{"formula": "monoclinic hafnia", "sg": "P2_1/c", "case": "N_O–Cu_i center, charge state +1, total spin 1/2, O site with CN = 3 (avg. O–Hf 2.08 Å), point group ≈ C1", "xc": "HSE06", "sum of Cu atomic spin populations [electrons]": 0.58, "sum of Hf atomic spin populations [electrons]": 0.00, "sum of N atomic spin populations [electrons]": 0.14, "sum of O atomic spin populations [electrons]": 0.28}